Crystal, System, Theory, Shortest B-W distance [Å], Bader charge of the B solute [e], "Expansion normal to the boundary, relative to the clean one [Å]"
B solute at the Σ5(001) twist GB in bcc W, "interstitial solute, areal density 1.99 nm⁻²", r²SCAN, 2.19, -1.22, 0.07